HSE06 gives the (11-20) surface of KNaCd2Sb2 [No. 164] (film thickness 9.6 Å) a mean distance to the nearest neighbour of 3.010 Å, a distance between the film's outermost nuclei of 7.695 Å and a shortest distance between two atoms of 2.818 Å.
r2SCAN+rVV10 predicts that a free-standing 2D crystal of Mo3S2SeTe3 [No. 8] (2L) has a mean distance to the nearest neighbour of 2.521 Å, a height between the outermost atoms of 10.71 Å and a mean spacing of the layers of 6.839 Å.
PBEsol gives the (11-20) surface of NaPrS2 [No. 166] (film thickness 8.1 Å) a mean distance to the nearest neighbour of 2.713 Å, a distance between the film's outermost nuclei of 6.047 Å and a shortest distance between two atoms of 2.672 Å.
r2SCAN predicts that the (11-20) surface of Ga4BAs4Sb [No. 160] (film thickness 5.9 Å) has a mean distance to the nearest neighbour of 2.318 Å, a distance between the film's outermost nuclei of 5.069 Å and a shortest distance between two atoms of 1.734 Å.
r2SCAN predicts that the (1 0 0) surface of HfB [No. 63] (film thickness 10.5 Å) has a mean distance to the nearest neighbour of 2.154 Å, a distance between the film's outermost nuclei of 8.693 Å and a shortest distance between two atoms of 1.803 Å.
r2SCAN gives the (1 0 0) surface of Hf2Al [No. 140] (film thickness 10.1 Å) a mean distance to the nearest neighbour of 2.742 Å, a distance between the film's outermost nuclei of 8.214 Å and a shortest distance between two atoms of 2.621 Å.
PBEsol predicts that a slab model of the (100) surface of Pd8SbTe2 (thickness ≈ 7 Å, indices referred to the ordered cell, S substituted for the outermost Te) has a mean distance to the nearest neighbour of 2.424 Å, a height between the outermost atoms of 4.921 Å and a distance from a replaced site to the nearest atom of the rest of the film of 2.304 Å.
PBEsol predicts that the (1 0 0) surface of NdRhSi3 [No. 107] (film thickness 4.2 Å) has a mean distance to the nearest neighbour of 2.510 Å, a distance between the film's outermost nuclei of 2.347 Å and a shortest distance between two atoms of 2.364 Å.